Computed values

Within r²SCAN+rVV10, BaAc2GeSe2 (space group Pmma) is found to have a magnetic moment per atom of 0.00 Bohr magnetons per atom.
tetragonal Cu2S (space group P4_32_12) was studied in r2SCAN, where its magnetic moment per atom equals 0.00 Bohr magnetons per atom.
Within optB86b-vdW, GaClF2 (space group P4/ncc) is found to have a magnetic moment per atom of 0.00 Bohr magnetons per atom.
Within r²SCAN+rVV10, monoclinic Li5Ag3Sn4O12 (space group C2/m) is found to have a magnetic moment per atom of 0.00 Bohr magnetons per atom.
triclinic ordered Na1.5Li0.5WMo2Se4 (space group P-1) was studied in r2SCAN, where its magnetic moment per atom equals 0.00 Bohr magnetons per atom.
tetragonal LiIn2Al2As3Te2 (space group I-4m2) was studied in r²SCAN+rVV10, where its magnetic moment per atom equals 0.00 Bohr magnetons per atom.
monoclinic ScCo7Ga16 (space group C2/m) was studied in r2SCAN, where its magnetic moment per atom equals 0.00 Bohr magnetons per atom.
orthorhombic Cs2ZnInBi2 (space group Ibam) was studied in r²SCAN+rVV10, where its magnetic moment per atom equals 0.00 Bohr magnetons per atom.
Within r²SCAN+U, FeTi5Sn2O16 (space group C2/m) is found to have a magnetic moment per atom of 0.00 Bohr magnetons per atom.
orthorhombic KCa8Cu7F32 (space group Cmmm) was studied in r²SCAN+U (remark: the magnetic order is undecided), where its magnetic moment per atom equals 0.04 Bohr magnetons per atom.
trigonal HfTi2N3 (space group P-3m1) was studied in r2SCAN, where its magnetic moment per atom equals 0.00 Bohr magnetons per atom.
NaLiSrZnAs2 (space group P3m1) was studied in r²SCAN+rVV10, where its magnetic moment per atom equals 0.00 Bohr magnetons per atom.
monoclinic Hg3Cd4O6(OH)Cl (space group P2/m) was studied in r²SCAN+rVV10, where its magnetic moment per atom equals 0.00 Bohr magnetons per atom.
Within r2SCAN, hexagonal Sc8Al5N4 (space group P6_3/m) is found to have a magnetic moment per atom of 0.00 Bohr magnetons per atom.
Within r2SCAN, tetragonal Ba13Hg2Te13 (space group I4/mmm) is found to have a magnetic moment per atom of 0.00 Bohr magnetons per atom.
Within r2SCAN, HfNiP (space group Pnma) is found to have a magnetic moment per atom of 0.00 Bohr magnetons per atom.
cubic Pd2CuAg (space group Fm-3m) was studied in r2SCAN, where its magnetic moment per atom equals 0.00 Bohr magnetons per atom.
Within r2SCAN, BaGeO3 (space group Cmcm) is found to have a magnetic moment per atom of 0.00 Bohr magnetons per atom.
Mg30SnTe32 (space group P-43m) was studied in r²SCAN+rVV10, where its magnetic moment per atom equals 0.00 Bohr magnetons per atom.
Within r2SCAN, Ru2GaGe (space group P4/mmm) is found to have a magnetic moment per atom of 0.00 Bohr magnetons per atom.
Within r²SCAN+U+rVV10, triclinic CuZr2O5 (space group P-1) is found to have a magnetic moment per atom of 0.00 Bohr magnetons per atom.
Within r2SCAN, monoclinic Ce2Ta2C3 (space group C2/m) is found to have a magnetic moment per atom of 0.00 Bohr magnetons per atom.
cubic Mg3CoO4 (space group Pm-3m) was studied in r²SCAN+U+rVV10, where its magnetic moment per atom equals 0.00 Bohr magnetons per atom.
monoclinic BaIr3O6 (space group C2/m) was studied in r2SCAN, where its magnetic moment per atom equals 0.10 Bohr magnetons per atom.